{"compound": "pristine Pd(111)", "system": "surface Pd atom (bonded to H and 9 Pd; level with the adsorbate-free surface's top heavy atom; one of 2 alike) beside reacted HCl (split into Cl (on Pd) and H (on Pd)), surface concentration Γ = 0.95 nm⁻²", "method": "r2SCAN+rVV10", "remark": "other products may be lower", "bonded Pd–H distance [Å]": 1.78, "shortest Pd–Pd bond [Å]": 2.71, "largest bond length d(Pd–Pd) [Å]": 2.83}